Calculated properties

At the DFT (r2SCAN) level, interstitial H in amorphous InGaZnO4 of low density (4.75 g/cm³) (remark: a learned potential made the glass; not checked against measurements; the RPA puts such levels lower in energy) shows a standard deviation over sites of the transition level (+1/-1, counting only the hydride at -1) of 0.18 eV.